First-principles data

## Cu$_5$Mg$_2$Zn$_5$ [Pmmm, no. 47]
r2SCAN results
Cu–Zn nearest-neighbor distance: 2.43 Å
distance between nearest copper atoms: 2.49 Å
Mg–Cu nearest-neighbor distance: 2.85 Å